Task: estimate the HSE06 result for Pt2CuZn (Fm-3m).
Answer: computed bandgap energy 0.00 eV

Task: estimate the rVV10 result for PdPtNi2Te8 (C2/m).
Answer: computed bandgap energy 0.00 eV

Task: estimate the PBEsol+DMFT result for CoAl (P6/mmm).
Answer: computed bandgap energy 0.00 eV
Measurements on CoAl (Pm-3m) find a band gap of 0 eV (metallic, no gap).

Q: What does HSE06 give for Sr3SeTe2 (Immm)?
A: The computed bandgap energy is 2.54 eV.